Simulation summary

DFT-PBEsol predicts that BiSb3SeTe5 in Imm2, no. 44 (+1.5% biaxial strain in the (001) plane) has a DOS within ~0.2 eV of EF of 0.573 states/eV per atom, an elastic strain energy of 3.271 meV/atom and a mean in-plane stress (negative in compression) of 1.081 GPa.